Compound  Space group  System  Functional  Remark  Result
wurtzite beryllium monoxide  P6<sub>3</sub>mc, no. 186  H at an interstitial site (H<sub>i</sub>), direction-averaged, q = +1, n<sub>def</sub> = 1e20 cm⁻³, carrier-phonon scattering not included  HSE06 (partly with r2SCAN force constants) + T-matrix and Boltzmann transport  the same calculation in r2SCAN missed its lab check on dopants that give free carriers; the defect's scattering is probably a little low; rough, as an atom is too loosely held to be harmonic  phonon thermal conductivity at room temperature with mean free paths limited to 20 nm by boundary scattering 45.0 W/m-K; phonon thermal conductivity at room temperature with mean free paths limited to 100 nm by boundary scattering 96.3 W/m-K; phonon thermal conductivity at room temperature with mean free paths limited to 1000 nm by boundary scattering 146 W/m-K
zinc-blende GaP  F-43m  Al on Ga's site, neutral, 1e20 defects/cm³  r2SCAN + T-matrix and Boltzmann transport  this method missed its lab check  phonon thermal conductivity at room temperature with mean free paths limited to 20 nm by boundary scattering 7.19 W/m-K; phonon thermal conductivity at room temperature with mean free paths limited to 100 nm by boundary scattering 18.2 W/m-K; phonon thermal conductivity at room temperature with mean free paths limited to 1000 nm by boundary scattering 44.6 W/m-K
MgO (magnesium monoxide)  -  As atom occupying a Mg lattice site (AsMg), [defect] = 1×10²⁰ cm⁻³, q = +3, ignoring scattering from mobile carriers  HSE06 (partly with r2SCAN force constants) + T-matrix and Boltzmann transport  the same calculation in r2SCAN missed its lab check on dopants that give free carriers; the defect's scattering is probably a little low  phonon thermal conductivity at room temperature with mean free paths limited to 20 nm by boundary scattering 15.8 W/m-K; phonon thermal conductivity at room temperature with mean free paths limited to 100 nm by boundary scattering 24.0 W/m-K; phonon thermal conductivity at room temperature with mean free paths limited to 1000 nm by boundary scattering 32.2 W/m-K
β-gallium sesquioxide  C2/m, no. 12  Ti atom occupying a Ga lattice site (TiGa), 1×10²⁰ defects per cm³ on octahedral gallium sites, each of charge +1, ignoring scattering by free electrons and holes, mean over crystal directions  r2SCAN + T-matrix and Boltzmann transport  this method missed its lab check on dopants that give free carriers; the change in the bonds probably reaches beyond the atoms calculated  lattice thermal conductivity at room temperature with defect scattering from the mass difference only 18.5 W/m-K
tetragonal rutile tin(IV) oxide  -  Au atom occupying a Sn lattice site (AuSn), q = +1, without phonon-carrier scattering, orientational average  HSE06 (partly with r2SCAN force constants) + T-matrix and Boltzmann transport  the same calculation in r2SCAN missed its lab check on dopants that give free carriers; the defect's scattering is probably a little low  κ<sub>ph</sub> (T = 300 K, n<sub>def</sub> = 1 × 10¹⁷ cm⁻³) 47.7 W/m-K; lattice component of the thermal conductivity at room temperature with 1 × 10¹⁸ defects per cm³ 47.6 W/m-K; phononic thermal conductivity at room temperature with 1 × 10¹⁹ defects per cubic centimetre 46.8 W/m-K; 300 K lattice thermal conductivity at a defect density of 1E20 cm-3 40.7 W/m-K; lattice thermal conductivity (LTC) with 1 × 10^21 defects/cm^3 at room temperature 22.7 W/m-K
α-Al2O3  R-3c  Cu on Al's site, charge -2, Cu relaxed off the site, no free-carrier scattering, 1e20 defects/cm³, averaged over directions  PBEsol (partly with r2SCAN force constants) + T-matrix and Boltzmann transport  the same calculation in r2SCAN missed its lab check on dopants that give free carriers; the defect's scattering is probably a little low; may not be converged in the phonon mesh  phonon thermal conductivity at room temperature with mean free paths limited to 20 nm by boundary scattering 10.3 W/m-K; phonon thermal conductivity at room temperature with mean free paths limited to 100 nm by boundary scattering 15.6 W/m-K; phonon thermal conductivity at room temperature with mean free paths limited to 1000 nm by boundary scattering 21.9 W/m-K
cubic diindium trioxide  -  Ge atom occupying an In lattice site (GeIn), indium site of S<sub>6</sub> point symmetry, charge q = +1, scattering from mobile carriers omitted, [defect] = 1 × 10²⁶ m⁻³  PBEsol (partly with r2SCAN force constants) + T-matrix and Boltzmann transport  the same calculation in r2SCAN missed its lab check on dopants that give free carriers; the defect's scattering is probably a little low  LTC at room temperature with the defect modelled solely by changes in interatomic force constants 12.4 W/m-K
ZnInGaO4  R3m  Er on Zn's site, ordered model, charge +1, no free-carrier scattering, 1e20 defects/cm³  r2SCAN + T-matrix and Boltzmann transport  this method missed its lab check on dopants that give free carriers; the defect's scattering is probably a little low; the real, disordered material conducts heat much less well  300 K lattice thermal conductivity k<sub>⊥c</sub> 19.6 W/m-K; c-axis lattice thermal conductivity κ<sub>L</sub> at room temperature 15.3 W/m-K
zinc-blende boron monoarsenide  -  S atom occupying an As lattice site (SAs), [defect] = 1×10²⁰ cm⁻³, q = +1, ignoring scattering from mobile carriers  r2SCAN + T-matrix and Boltzmann transport  this method missed its lab check on dopants that give free carriers  lattice thermal conductivity at room temperature with defect scattering from the mass difference only 271 W/m-K; LTC at room temperature with the defect modelled solely by changes in interatomic force constants 570 W/m-K
wurtzite InN  P63mc  O on N's site, charge +1, no free-carrier scattering, averaged over directions  HSE06 (partly with r2SCAN force constants) + T-matrix and Boltzmann transport  the same calculation in r2SCAN missed its lab check on dopants that give free carriers; the defect's scattering is probably a little low  κ<sub>ph</sub> (T = 300 K, n<sub>def</sub> = 1 × 10¹⁷ cm⁻³) 132 W/m-K; lattice component of the thermal conductivity at room temperature with 1 × 10¹⁸ defects per cm³ 132 W/m-K; phononic thermal conductivity at room temperature with 1 × 10¹⁹ defects per cubic centimetre 128 W/m-K; 300 K lattice thermal conductivity at a defect density of 1E20 cm-3 106 W/m-K; lattice thermal conductivity (LTC) with 1 × 10^21 defects/cm^3 at room temperature 58.0 W/m-K
β-trisilicon tetranitride  P6<sub>3</sub>/m, no. 176  Zr atom occupying a Si lattice site (ZrSi), isotropic average, with 1e20 neutral defects per cm³  PBEsol (partly with r2SCAN force constants) + T-matrix and Boltzmann transport  the same calculation in r2SCAN missed its lab check; may not be converged in the phonon mesh; this method makes the pure crystal's conductivity far too high  lattice thermal conductivity at room temperature with defect scattering from the mass difference only 86.9 W/m-K; LTC at room temperature with the defect modelled solely by changes in interatomic force constants 77.9 W/m-K
4H-carborundum  -  Mo atom occupying a C lattice site (MoC), 4H structure, 1×10²⁰ neutral defects per cm³, molybdenum relaxed away from the hexagonal carbon site, resembling an interstitial-vacancy complex  HSE06 (partly with r2SCAN force constants) + T-matrix and Boltzmann transport  the same calculation in r2SCAN missed its lab check; from a small supercell, whose images affect the defect strongly  300 K lattice thermal conductivity k<sub>⊥c</sub> 150 W/m-K; c-axis lattice thermal conductivity κ<sub>L</sub> at room temperature 136 W/m-K